DFT results

When a Ga atom (bonded to 5 O; to 4 O without the defect; 3.78 Å from the defect) at an O vacancy (charge 0; the missing O was bonded to 2 In and 1 Zn; nearest metals In at 1.6 Å, In at 1.7 Å, Zn at 2.2 Å, Ga at 3.2 Å and Zn at 3.3 Å) in low-density a-InGaZnO₄ (ρ = 5.24 g/cm³) is calculated with r²SCAN (remark: such values missed their lab check; a learned potential made the glass), the ⁷¹Ga QCC (C_Q) is 18.1 MHz and the electric-field-gradient (EFG) asymmetry η is 0.64. We ran LAK on r2SCAN geometries on a Ga atom (bonded to 4 O; 3.70 Å from the defect) at an O vacancy holding two H (charge 0; as two H on metals; the missing O was bonded to 1 Ga and 3 Zn; nearest metals Ga at 1.9 Å, Zn at 2.0 Å, Zn at 2.0 Å, Zn at 2.3 Å and Ga at 3.4 Å) in amorphous mixed oxide of indium, gallium and zinc in the atomic proportions 1:3:6 (remark: such values missed their lab check; a learned potential made the glass) and found that its ⁷¹Ga QCC (C_Q) is -15.2 MHz. We ran r2SCAN with semicore states on a Ga atom (bonded to 4 O at 1.80 to 1.92 Å) in amorphous In-Ga-Zn oxide (In:Ga:Zn = 1:3:2) (defect-free, quenched sample 2) (remark: such values missed their lab check; a learned potential made the glass) and found that its ⁷¹Ga QCC (C_Q) is -21.1 MHz. We ran HSE06 on r2SCAN geometries on a Ga atom (bonded to 5 O; to 4 O without the defect; 3.82 Å from the defect) at interstitial H (charge -1; as H on metal; nearest metals Ga at 1.6 Å, Ga at 2.1 Å, Ga at 2.8 Å, Ga at 2.8 Å and Ga at 3.5 Å) in non-crystalline Ga₂O₃ (remark: such values missed their lab check; a learned potential made the glass; usually not the lowest form at this charge) and found that its ⁷¹Ga QCC (C_Q) is 16.0 MHz. We ran HSE06 on r2SCAN geometries on a Ga atom (bonded to 4 O; 3.49 Å from the defect) at an O vacancy holding two H (charge +2; as one H on metal and a hydroxyl; the missing O was bonded to 2 In, 1 Ga and 1 Zn; nearest metals In at 2.1 Å, Zn at 2.2 Å, In at 2.2 Å, Ga at 2.4 Å and Ga at 3.7 Å) in amorphous In-Ga-Zn oxide (In:Ga:Zn = 10:1:1) (remark: such values missed their lab check; a learned potential made the glass) and found that its ⁷¹Ga QCC (C_Q) is -14.0 MHz. When a Ga atom (bonded to 4 O; 3.86 Å from the defect) at interstitial H (charge -1; as a hydroxyl; nearest metals Zn at 2.6 Å, Ga at 2.6 Å, In at 2.8 Å, Ga at 2.9 Å and Zn at 3.3 Å) in amorphous mixed oxide of indium, gallium and zinc in the atomic proportions 3:2:1 is calculated with LAK on r2SCAN geometries (remark: such values missed their lab check; a learned potential made the glass; metals trap two of the electrons, and in HSE06 such forms are almost never as stable as charge +1; includes a lasting rearrangement of the glass), the ⁷¹Ga QCC (C_Q) is 14.1 MHz. We ran r2SCAN with semicore states on a Ga atom (bonded to 5 O at 1.86 to 2.28 Å) in amorphous In-Ga-Zn oxide (In:Ga:Zn = 2:2:1) (defect-free, quenched sample 4) (remark: such values missed their lab check; a learned potential made the glass) and found that its ⁷¹Ga QCC (C_Q) is 15.7 MHz. We ran r²SCAN on a Ga atom (bonded to 4 O; 3.86 Å from the defect) at an O vacancy (charge 0; the missing O was bonded to 4 Ga; nearest metals Ga at 1.3 Å, Ga at 1.6 Å, Ga at 2.3 Å, Ga at 2.3 Å and Ga at 3.4 Å) in a-InGaO (In:Ga = 1:5) (remark: such values missed their lab check; a learned potential made the glass) and found that its ⁷¹Ga QCC (C_Q) is -11.3 MHz and its electric-field-gradient (EFG) asymmetry η is 0.32. We ran LAK on r2SCAN geometries on a Ga atom (bonded to 4 O; 2.83 Å from the defect) at an O vacancy holding one H (charge +1; as H on metal; the missing O was bonded to 1 In and 2 Ga; nearest metals Ga at 1.8 Å, Ga at 2.2 Å, In at 2.5 Å, Ga at 2.8 Å and In at 3.6 Å) in a-InGaO (In:Ga = 1:1) (remark: such values missed their lab check; a learned potential made the glass) and found that its ⁷¹Ga QCC (C_Q) is 30.0 MHz. When a Ga atom (neighbours O at 1.80, 1.82 and 1.86 Å; H at 1.68 Å; nearest metal Zn at 2.88 Å; 1.68 Å from the defect) at an O vacancy holding one H (charge +1; as H on metal; the missing O was bonded to 1 In, 1 Ga and 2 Zn; nearest metals Zn at 1.9 Å, Ga at 1.9 Å, In at 2.2 Å, Zn at 2.4 Å and In at 3.4 Å) in amorphous In-Ga-Zn oxide (In:Ga:Zn = 1:1:2) is calculated with LAK on r2SCAN geometries (remark: such values missed their lab check; a learned potential made the glass; the sign means little, as η is near 1), the ⁷¹Ga QCC (C_Q) is 16.0 MHz and the electric-field-gradient (EFG) asymmetry η is 0.93. When a Ga atom (bonded to 4 O at 1.84 to 1.98 Å) in a-GaZnO (Ga:Zn = 1:1) (quenched structure 2, no defects) is calculated with LAK on r2SCAN geometries (remark: such values missed their lab check; a learned potential made the glass), the ⁷¹Ga QCC (C_Q) is 24.9 MHz. When a Ga atom (neighbours O at 1.84, 1.86 and 1.89 Å; H at 1.52 Å; nearest metal In at 3.05 Å; 1.52 Å from the defect) at an O vacancy holding one H (charge -1; as H on metal; the missing O was bonded to 2 In and 2 Ga; nearest metals In at 1.5 Å, Zn at 1.7 Å, In at 2.3 Å, Ga at 2.8 Å and Ga at 3.7 Å) in amorphous mixed oxide of indium, gallium and zinc in the atomic proportions 4:2:3 is calculated with r²SCAN (remark: such values missed their lab check; a learned potential made the glass; metals trap two of the electrons, and in HSE06 such forms are almost never as stable as charge +1), the ⁷¹Ga QCC (C_Q) is -25.9 MHz and the electric-field-gradient (EFG) asymmetry η is 0.36. When a Ga atom (bonded to 4 O; 3.50 Å from the defect) at interstitial H (charge -1; as H on metal; nearest metals In at 1.9 Å, In at 2.1 Å, In at 2.9 Å, In at 3.0 Å and Zn at 3.4 Å) in amorphous In-Ga-Zn oxide (In:Ga:Zn = 4:1:1) is calculated with HSE06 on r2SCAN geometries (remark: such values missed their lab check; a learned potential made the glass; usually not the lowest form at this charge), the ⁷¹Ga QCC (C_Q) is 12.9 MHz. We ran LAK on r2SCAN geometries on a Ga atom (bonded to 5 O at 1.90 to 1.99 Å) in amorphous mixed oxide of indium, gallium and zinc in the atomic proportions 1:4:1 (quenched structure 2, no defects) (remark: such values missed their lab check; a learned potential made the glass) and found that its ⁷¹Ga QCC (C_Q) is 21.0 MHz. When a Ga atom (bonded to 4 O; 3.31 Å from the defect) at an O vacancy (charge +2; the missing O was bonded to 2 Ga and 1 Zn; nearest metals Zn at 2.0 Å, Ga at 2.2 Å, Ga at 2.3 Å, Ga at 2.5 Å and Ga at 3.3 Å) in amorphous In-Ga-Zn oxide (In:Ga:Zn = 2:1:1) is calculated with LAK on r2SCAN geometries (remark: such values missed their lab check; a learned potential made the glass), the ⁷¹Ga QCC (C_Q) is 11.6 MHz. When a Ga atom (bonded to 4 O; 3.15 Å from the defect) at interstitial H (charge -1; as a hydroxyl; nearest metals In at 2.4 Å, In at 2.7 Å, In at 2.7 Å, In at 2.8 Å and In at 3.0 Å) in amorphous In-Ga oxide (In:Ga = 1:2) is calculated with HSE06 on r2SCAN geometries (remark: such values missed their lab check; a learned potential made the glass; it may ionize in a larger cell; metals trap two of the electrons, and in HSE06 such forms are almost never as stable as charge +1; includes a lasting rearrangement of the glass), the ⁷¹Ga QCC (C_Q) is -6.3 MHz. We ran LAK on r2SCAN geometries on a Ga atom (bonded to 5 O at 1.86 to 2.27 Å) in a-InGaO (In:Ga = 2:1) (quenched structure 2, no defects) (remark: such values missed their lab check; a learned potential made the glass) and found that its ⁷¹Ga QCC (C_Q) is -15.5 MHz. We ran r²SCAN on a Ga atom (neighbours O at 1.84, 1.85 and 1.87 Å; H at 1.64 Å; nearest metal Zn at 3.01 Å; 1.64 Å from the defect) at an O vacancy holding two H (charge +2; as one H on metal and a hydroxyl; the missing O was bonded to 1 In, 1 Ga and 1 Zn; nearest metals Zn at 1.7 Å, Ga at 2.0 Å, In at 2.8 Å, Zn at 3.3 Å and Zn at 3.3 Å) in amorphous mixed oxide of indium, gallium and zinc in the atomic proportions 5:1:6 (remark: such values missed their lab check; a learned potential made the glass) and found that its ⁷¹Ga QCC (C_Q) is -15.3 MHz and its electric-field-gradient (EFG) asymmetry η is 0.32. We ran r²SCAN on a Ga atom (bonded to 4 O; 3.41 Å from the defect) at an O vacancy (charge 0; the missing O was bonded to 1 Ga and 2 Zn; nearest metals Zn at 1.3 Å, Ga at 1.8 Å, Zn at 2.8 Å, Ga at 3.0 Å and Zn at 3.1 Å) in amorphous Ga-Zn oxide (Ga:Zn = 2:1) (remark: such values missed their lab check; a learned potential made the glass; includes a lasting rearrangement of the glass) and found that its ⁷¹Ga QCC (C_Q) is -14.1 MHz and its electric-field-gradient (EFG) asymmetry η is 0.32. We ran r²SCAN on a Ga atom (bonded to 4 O; 3.18 Å from the defect) at an O vacancy holding one H (charge +1; as H on metal; the missing O was bonded to 1 Ga and 2 Zn; nearest metals Ga at 1.9 Å, Zn at 2.0 Å, Zn at 2.3 Å, In at 3.0 Å and Ga at 3.4 Å) in amorphous mixed oxide of indium, gallium and zinc in the atomic proportions 5:1:3 (remark: such values missed their lab check; a learned potential made the glass) and found that its ⁷¹Ga QCC (C_Q) is -12.2 MHz and its electric-field-gradient (EFG) asymmetry η is 0.49. We ran r²SCAN on a Ga atom (neighbours O at 1.86, 1.89 and 1.89 Å; H at 1.53 Å; nearest metal In at 3.00 Å; 1.53 Å from the defect) at an O vacancy holding two H (charge 0; as two H on metals; the missing O was bonded to 1 In and 2 Ga; nearest metals Ga at 1.8 Å, In at 2.2 Å, Ga at 2.5 Å, Ga at 2.9 Å and Ga at 3.5 Å) in amorphous In-Ga oxide (In:Ga = 3:1) (remark: such values missed their lab check; a learned potential made the glass) and found that its ⁷¹Ga QCC (C_Q) is -33.3 MHz and its electric-field-gradient (EFG) asymmetry η is 0.25. When a Ga atom (bonded to 5 O at 1.84 to 2.01 Å) in amorphous In-Ga-Zn oxide (In:Ga:Zn = 1:1:4) (defect-free, quenched sample 2) is calculated with HSE06 on r2SCAN geometries (remark: such values missed their lab check; a learned potential made the glass), the ⁷¹Ga QCC (C_Q) is 18.9 MHz.